Simulation summary

* NaDyPd6O8 (Pm-3): DFT-r2SCAN states at the Fermi level per eV per atom of its element (Dy 5d) 0.004, states at the Fermi level per eV per atom of its element (Pd 4d) 0.28, states at the Fermi level per eV per atom of its element (O 2p) 0.053